Computed values

Task: estimate the PBEsol on r2SCAN geometries result for Ca migration by the vacancy mechanism in V2AlC (P63/mmc) (on Al's site, paired with a vacancy of Al) (remark: the same calculation in r2SCAN missed its lab check; an upper bound).
Answer: diffusion activation energy at constant vacancy concentration 0.59 eV

Task: estimate the LAK on r2SCAN geometries result for an O atom (bonded to 1 In and 2 Ga; 3.64 Å from the defect) at interstitial H (charge +1; as a hydroxyl; nearest metals In at 2.6 Å, Zn at 2.7 Å, In at 2.7 Å, Ga at 2.7 Å and In at 3.0 Å) in amorphous In-Ga-Zn-O (In:Ga:Zn = 2:1:2) (remark: such values missed their lab check; a learned potential made the glass).
Answer: ¹⁷O quadrupole coupling constant (C_Q) 4.79 MHz